Simulation summary

Formula & Symmetry & Case & Method & Result \\
\hline
CoAlO$_3$ & R-3, #148 & - & DFT (PBEsol) & formation energy -2.00 eV/atom \\
(11-20) Ge$_2$STe surface & R3m, #160 & t$_{film}$ = 10.0 Å & DFT (PBE) & ionization potential 4.66 eV \\